Simulation summary

Q: What does optB88-vdW//rev-vdW-DF2 give for CH₃CNHCH₂(a) → CH₃CNHCH(a) + H(a) on the Ru(0001) facet (remark: the same calculation in rev-vdW-DF2 missed its lab check)?
A: The transition-state energy relative to the adsorbed reactant is 0.38 eV.

Task: estimate the optB88-vdW//rev-vdW-DF2 result for decomposition of adsorbed Ir(CH₂CHCH₂)(CO)₃ to adsorbed Ir(CO)₃ and adsorbed CH₂CHCH₂ on the Ir(111) surface (remark: the same calculation in rev-vdW-DF2 missed its lab check; a bond is so stretched that an adsorbate may be little more than its pieces; a ligand is bound by another atom than usual; it probably has a faster way to split).
Answer: transition-state energy relative to the adsorbed reactant 0.64 eV

Q: What does r2SCAN+rVV10//rev-vdW-DF2 give for N(CH₃)₂(a) → CH₃NCH₂(a) + H(a) on the Mo(321) facet (remark: the same calculation in rev-vdW-DF2 missed its lab check)?
A: The transition-state energy relative to the adsorbed reactant is 0.48 eV.

Q: What does optB88-vdW//rev-vdW-DF2 give for the reaction Mo((CH3)3CN)2(N(CH3)2)* → Mo((CH3)3CN)2* + N(CH3)2* on Mo/N-terminated β-Mo2N(001) (remark: the same calculation in rev-vdW-DF2 missed its lab check; the program warned about an electronic state)?
A: The transition-state energy relative to the adsorbed reactant is 0.66 eV.

Q: What does RPBE//rev-vdW-DF2 give for the reaction SiH3F* → SiH3* + F* on Si-terminated PtSi(011) (axes b < a < c) (remark: the reactant is unbound in this method, so this means little)?
A: The transition-state energy relative to the adsorbed reactant is 0.79 eV.

Q: What does rev-vdW-DF2 give for the reaction CH2NH2* → CH2NH* + H* on Mo/Si-terminated tetragonal MoSi2(110) (remark: this method missed its lab check)?
A: The transition-state energy relative to the adsorbed reactant is 1.06 eV.

Task: estimate the RPBE//rev-vdW-DF2 result for the reaction Al(acac)(CH3)* → Al(CH3)* + acac* on Rh(211) (acac: acetylacetonate) (remark: DFT didn't follow the whole path).
Answer: transition-state energy relative to the adsorbed reactant 1.17 eV

Task: estimate the optB88-vdW//rev-vdW-DF2 result for Cl atom transfer from adsorbed SiClI₂ to the Si-terminated TaSi₂(101̄2) surface, leaving SiI₂* (remark: the same calculation in rev-vdW-DF2 missed its lab check).
Answer: transition-state energy relative to the adsorbed reactant 0.36 eV